First-principles data

HSE06 predicts that the (100) Ti2Pd2Ag surface (space group P4/mbm) (3.7 Å film) has a N(E) within ~0.2 eV of EF of 0.560 states/eV per atom.
LDA predicts that Pd4Au5 (space group Immm) has a N(E) within ~0.2 eV of EF of 0.579 states/eV per atom.
PBEsol gives the (110) surface of CrCoB (space group Fmmm) (3.5 Å film) (remark: doubtful) a N(E) within ~0.2 eV of EF of 1.049 states/eV per atom, a spin polarization P close to the Fermi level of -9.65 % and a largest single-site spin moment (m_max) of 1.538 Bohr magnetons.
HSE06 gives the (11-20) Pt2Zn4AlSi surface (space group P-6m2) (10.4 Å film) a N(E) within ~0.2 eV of EF of 0.198 states/eV per atom.
HSE06 predicts that the (100) RuCoNiAl surface (space group I-4m2) (5.4 Å film) has a N(E) within ~0.2 eV of EF of 0.256 states/eV per atom, a spin polarization P close to the Fermi level of -17.02 % and a largest single-site spin moment (m_max) of 2.097 Bohr magnetons.
PBEsol gives V2In (space group I4/mmm) a N(E) within ~0.2 eV of EF of 0.705 states/eV per atom, a mean magnitude of the group velocity on the Fermi surface of 3.465 10⁵ m/s, an arithmetic mean of the Voigt and Reuss shear moduli of 90.95 GPa, an E_VRH of 226.2 GPa, a stiffness matrix element C11 of 248.4 GPa and a stiffness matrix element C12 of 118.5 GPa.
EV93 gives MgSc3Zn (space group Cmcm) a N(E) within ~0.2 eV of EF of 1.039 states/eV per atom.
PBEsol gives WFe5Al4 (space group P4/mmm) (remark: doubtful: it relaxed to a cell whose proportions differ from the given one's by over 8%) a N(E) within ~0.2 eV of EF of 0.944 states/eV per atom, a spin polarization P close to the Fermi level of -50.91 % and a largest single-site spin moment (m_max) of 0.779 Bohr magnetons.
r2SCAN gives the (110) Sc3HfCu2 surface (space group P4/mmm) (4.5 Å film) a N(E) within ~0.2 eV of EF of 1.100 states/eV per atom.
LDA predicts that the (100) TiFePt2 surface (space group I4/mmm) (7.7 Å film) (remark: doubtful) has a N(E) within ~0.2 eV of EF of 1.089 states/eV per atom, a spin polarization P close to the Fermi level of -48.86 % and a largest single-site spin moment (m_max) of 2.915 Bohr magnetons.
LDA predicts that the (010) V5Co surface (space group Cmmm) (12.2 Å film) has a N(E) within ~0.2 eV of EF of 1.357 states/eV per atom.
LDA gives the (100) surface of CsCo2S2 (space group I4/mmm) (7.4 Å film) a N(E) within ~0.2 eV of EF of 0.678 states/eV per atom and a largest single-site spin moment (m_max) of 0.000 Bohr magnetons.
HSE06 gives the (110) HfPd5In4 surface (space group P4/mmm) (9.4 Å film) (remark: doubtful) a N(E) within ~0.2 eV of EF of 0.301 states/eV per atom.
vdW-DF2 predicts that the (110) Heusler TiCo2Si surface (4.0 Å film) has a N(E) within ~0.2 eV of EF of 0.925 states/eV per atom and a largest single-site spin moment (m_max) of 0.000 Bohr magnetons.
HSE06 gives the (100) TaRhNiZn surface (space group I-4m2) (7.7 Å film) a N(E) within ~0.2 eV of EF of 0.435 states/eV per atom.
optPBE-vdW predicts that the (110) MgSc3Ru2 surface (space group P4/mmm) (4.5 Å film) (remark: doubtful) has a N(E) within ~0.2 eV of EF of 0.733 states/eV per atom.
r2SCAN+D3(BJ)-ATM predicts that a 2D slab of HfTaSe2Te2 (space group C2/m) (1 layer) (remark: doubtful) has a N(E) within ~0.2 eV of EF of 0.478 states/eV per atom.
PBEsol predicts that a film, in (010) orientation, of AuAsTe (about 8 Å thick (on the ordered crystal's own axes), with Bi for the outermost As) has a N(E) within ~0.2 eV of EF of 0.400 states/eV per atom.
vdW-DF3-opt1 gives the (0001) RuNi2Cu2 surface (space group R-3m) (10.2 Å film) a N(E) within ~0.2 eV of EF of 0.840 states/eV per atom.
r2SCAN predicts that the (311) L12 NbIr3 surface (3.5 Å film) has a N(E) within ~0.2 eV of EF of 1.310 states/eV per atom.
LDA predicts that the (110) surface of CaMgYZn (space group F-43m) (5.2 Å film) has a N(E) within ~0.2 eV of EF of 0.689 states/eV per atom.
r2SCAN-L predicts that the (11-20) CaZnPb surface (space group P6_3mc) (11.8 Å film) has a N(E) within ~0.2 eV of EF of 0.185 states/eV per atom.
PBEsol gives the (11-20) surface of ZrAgAl (space group P63/mmc) (9.1 Å film) a N(E) within ~0.2 eV of EF of 0.954 states/eV per atom.
MVS gives the (100) NbSiC2 surface (space group Pmn2_1) (9.5 Å film) a N(E) within ~0.2 eV of EF of 0.260 states/eV per atom.
PBEsol predicts that the (100) Cs2TcBr4I2 surface (space group I4/mmm) (15.5 Å film) has a N(E) within ~0.2 eV of EF of 1.366 states/eV per atom.
r2SCAN gives a (100) film of Pd8CuIn2 (about 13 Å thick (on the ordered crystal's own axes), with Sn for the outermost In) (remark: doubtful) a N(E) within ~0.2 eV of EF of 0.478 states/eV per atom.
r2SCAN gives a (11-20) film of TiAuAl (about 11 Å thick, with In for the outermost Al) a N(E) within ~0.2 eV of EF of 0.927 states/eV per atom.
r2SCAN gives the (110) MgNi2Al surface (space group Fm-3m) (4.1 Å film) a N(E) within ~0.2 eV of EF of 0.566 states/eV per atom.
HISS gives the (100) surface of Co3Pt4Ni (space group I4/mmm) (9.4 Å film) a N(E) within ~0.2 eV of EF of 0.244 states/eV per atom, a spin polarization P close to the Fermi level of -16.79 % and a largest single-site spin moment (m_max) of 2.754 Bohr magnetons.
PBEsol predicts that the (100) surface of PuOCl (space group P4/nmm) (9.8 Å film) (remark: doubtful) has a N(E) within ~0.2 eV of EF of 2.001 states/eV per atom and a spin polarization P close to the Fermi level of 100 %.
BLYP gives the (110) LaZnAl surface (space group C2/m) (15.8 Å film) a N(E) within ~0.2 eV of EF of 0.646 states/eV per atom.
r2SCAN+SOC gives the (110) MgV2Ir3 surface (space group P4/mmm) (9.9 Å film) a N(E) within ~0.2 eV of EF of 0.847 states/eV per atom.